Simulation summary

CCHCHO* → CHCHC* + O* on Ir(111) / r²SCAN+rVV10//rev-vdW-DF2 (remark: the same calculation in rev-vdW-DF2 missed its lab check) / activation barrier relative to the adsorbed reactant: 1.61 eV
the reaction Mo(CH2CHCH2)Cp(CO)* → Mo(CH2CHCH2)(CO)* + (Cp)* on Mo(321) / r²SCAN+rVV10//rev-vdW-DF2 (remark: the same calculation in rev-vdW-DF2 missed its lab check; the saddle is mainly another motion than the bond's breaking) / activation barrier relative to the adsorbed reactant: 0.20 eV
CH3CH(ads) → CH3(ads) + CH(ads) on Si-terminated t-MoSi2(112) / RPBE//rev-vdW-DF2 / activation barrier relative to the adsorbed reactant: 1.83 eV
elementary step AlHI2* → AlHI* + I* at the Al/Rh-terminated (110) surface of RhAl / optB88-vdW//rev-vdW-DF2 (remark: the same calculation in rev-vdW-DF2 missed its lab check; a bond is so stretched that an adsorbate may be little more than its pieces) / activation barrier relative to the adsorbed reactant: 0.08 eV
Ta(NH2)Cl* isomerization to Ta(HCl)(NH)* on ε-TaN(10-11) (N termination) / r²SCAN+rVV10//rev-vdW-DF2 (remark: the same calculation in rev-vdW-DF2 missed its lab check) / activation barrier relative to the adsorbed reactant: 3.22 eV
reaction cyclo[C(CH3)(SiH2)CHCHCHCH]* → (MeCp)* + SiH2* on Sc/Si-terminated ScSi(010) (axes c < a < b) / optB88-vdW//rev-vdW-DF2 (remark: the same calculation in rev-vdW-DF2 missed its lab check; the program warned about an electronic state) / activation barrier relative to the adsorbed reactant: 0.39 eV
the reaction CH3CH(CH3)C(CH3)CH3* → CH3C(CH3)C(CH3)CH3* + H* on Ru(10-15) / rev-vdW-DF2 (remark: this method missed its lab check) / activation barrier relative to the adsorbed reactant: 0.04 eV
dissociation of adsorbed SiH4 into SiH3* and H* on Si-terminated Mo5Si3(110) / RPBE//rev-vdW-DF2 (remark: it probably has a faster way to split; only an estimate, as no saddle converged) / activation barrier relative to the adsorbed reactant: 0.22 eV / E_TS − E(gas-phase reactant): -0.29 eV
dissociation of adsorbed HI into H* and I* on Rh(111) at an I precoverage of 6.0 nm⁻², slab cell with a surface area of 1.01 nm² / rev-vdW-DF2 (remark: this method missed its lab check on clean surfaces' barriers; the saddle is mainly another motion than the bond's breaking) / activation barrier relative to the adsorbed reactant: 0.18 eV / reverse barrier referenced to the products adsorbed separately: 1.11 eV
reaction SiCl2I* → SiCl2* + I* on Si-terminated ZrSi2(021) (axes c < a < b) / RPBE//rev-vdW-DF2 / activation barrier relative to the adsorbed reactant: 0.20 eV
Ni(PF3)4* → Ni(PF3)3* + PF3* on Ni/Si-terminated NiSi(111) with 13.0 Si/nm² preadsorbed, slab cell with a surface area of 1.54 nm² / optB88-vdW//rev-vdW-DF2 (remark: the same calculation in rev-vdW-DF2 missed its lab check on clean surfaces' barriers; the surface itself rearranges; the search may have missed a lower arrangement of the layer) / activation barrier relative to the adsorbed reactant: 0.69 eV / reverse barrier referenced to the products adsorbed separately: 1.10 eV / E_TS − E(gas-phase reactant): -0.08 eV
the reaction CH3CH2OH* → CH2CH2OH* + H* on W(110) / RPBE//rev-vdW-DF2 / activation barrier relative to the adsorbed reactant: 0.91 eV / E_TS − E(gas-phase reactant): 0.64 eV
reaction TiF* → Ti* + F* on Si/Ti-terminated C54-TiSi2(131) (axes a < b < c) / rev-vdW-DF2 (remark: this method missed its lab check) / activation barrier relative to the adsorbed reactant: 1.24 eV
SiCl2I2* dissociation to SiClI2* + Cl* over the Ru/Si-terminated CsCl-type RuSi(110) slab / rev-vdW-DF2 (remark: this method missed its lab check; the path may rise further; it probably has a faster way to split; only an estimate, as no saddle converged; further bonds break past the saddle) / activation barrier relative to the adsorbed reactant: 0.09 eV / E_TS − E(gas-phase reactant): -0.99 eV
dissociation of adsorbed SiF4 into SiF3* and F* on Si-terminated NiSi2(111) / r²SCAN+rVV10//rev-vdW-DF2 (remark: the same calculation in rev-vdW-DF2 missed its lab check) / activation barrier relative to the adsorbed reactant: 1.08 eV / E_TS − E(gas-phase reactant): 0.84 eV
reaction Cu(acac)2* → Cu(CH3C(O)CHC(CH2)O)(acac)* + H* on Al-terminated θ-CuAl2(001) precovered with 1.1 acac per nm², 1.83 nm² cell, acac: acetylacetonate / RPBE//rev-vdW-DF2 (remark: it may split as it lands) / activation barrier relative to the adsorbed reactant: 1.10 eV
surface reaction SiH3SiH2SiH2(a) → SiH3SiH2(a) + SiH2(a) over Ni-terminated Ni2Si(100) (δ phase, axes b < a < c) / RPBE//rev-vdW-DF2 (remark: an adsorbate has partly split; only an estimate, as no saddle converged) / activation barrier relative to the adsorbed reactant: 0.76 eV
dissociation of CH2OH* into CH2* and OH* on Mo/N-terminated β-Mo2N(001) / r²SCAN+rVV10//rev-vdW-DF2 (remark: the same calculation in rev-vdW-DF2 missed its lab check; the program warned about an electronic state) / activation barrier relative to the adsorbed reactant: 0.52 eV
dissociation of adsorbed CH2C(CH2)NH2 into CH2C(CH2)NH* and H* on Si-terminated CoSi2(111) / rev-vdW-DF2 (remark: this method missed its lab check) / activation barrier relative to the adsorbed reactant: 0.92 eV
reaction Si(CH3)(OCH(CH2N(CH3)2)(CH3))* → dmap* + SiCH3* on Cu(111), dmap: 1-dimethylamino-2-propoxide / optB88-vdW//rev-vdW-DF2 (remark: the same calculation in rev-vdW-DF2 missed its lab check) / activation barrier relative to the adsorbed reactant: 1.31 eV
dissociation of adsorbed OH into adsorbed H and adsorbed O on Si-terminated RhSi(011) with the MnP structure (b < a < c setting) / optB88-vdW//rev-vdW-DF2 (remark: the same calculation in rev-vdW-DF2 missed its lab check) / activation barrier relative to the adsorbed reactant: 1.54 eV
the reaction CHCHCHCC* → CHCHCH* + C2* on Al-terminated RuAl(100) / rev-vdW-DF2 (remark: this method missed its lab check; the barrier may be too low, as DFT didn't follow the whole path) / activation barrier relative to the adsorbed reactant: 1.15 eV
the reaction Nb(CH3NCH2)* → Nb* + CH3NCH2* on Si-terminated NbSi2(10-12) / r²SCAN+rVV10//rev-vdW-DF2 (remark: the same calculation in rev-vdW-DF2 missed its lab check; the surface itself rearranges) / activation barrier relative to the adsorbed reactant: 1.23 eV
the reaction C2H6* → 2 CH3* on Al-terminated γ-TiAl(110) / r²SCAN+rVV10//rev-vdW-DF2 (remark: the same calculation in rev-vdW-DF2 missed its lab check; the slab's lower magnetic state isn't used) / activation barrier relative to the adsorbed reactant: 2.97 eV / E_TS − E(gas-phase reactant): 2.78 eV
dissociation of adsorbed TaBr3 into TaBr2* and Br* on Al-terminated Al3Ta(110) / RPBE//rev-vdW-DF2 / activation barrier relative to the adsorbed reactant: 0.24 eV
CH3CH(C)NC(CH3)NCH(CH)CH3* fragmentation step giving CH3CH(CH)NC(CH3)N* + CH3CHC* on an Co(0001) slab / rev-vdW-DF2 (remark: this method missed its lab check) / activation barrier relative to the adsorbed reactant: 0.58 eV
elementary step Al(CH2CHCH2)I2* → Al(CH2CHCH2)I* + I* at the Al/Ni-terminated (110) surface of NiAl / optB88-vdW//rev-vdW-DF2 (remark: the same calculation in rev-vdW-DF2 missed its lab check; a bond is so stretched that an adsorbate may be little more than its pieces) / activation barrier relative to the adsorbed reactant: 0.12 eV